Calculated properties

InGaZnO₄ (amorphous, low density, 5.24 g/cm³), O atom (bonded to 2 Ga and 1 Zn; 3.52 Å from the defect) at interstitial H (charge +1; as a hydroxyl; nearest metals Ga at 2.4 Å, Ga at 2.5 Å, Ga at 2.5 Å, Ga at 2.6 Å and Zn at 2.8 Å) by HSE06 on r2SCAN geometries (remark: such values missed their lab check; a learned potential made the glass) → quadrupole coupling C_Q of ¹⁷O 4.04 MHz
Al in #225, Ge_Al at the (111) CTB by r2SCAN (VASP) → relaxation volume (far from the fault) 1.6 Å³
the reaction Ru(acac)(CO)2* → Ru(CO)2* + acac* on Ru(0001), acac: acetylacetonate by optB88-vdW//rev-vdW-DF2 (remark: this method puts whole depositions too far uphill) → reaction energy (each species adsorbed separately) 0.19 eV
gas-phase reaction AlH2Br → AlH2 + Br by CCSD(T)//PBE0-D3(BJ) (remark: not checked against measurements) → bond dissociation enthalpy at 298 K 432.3 kJ/mol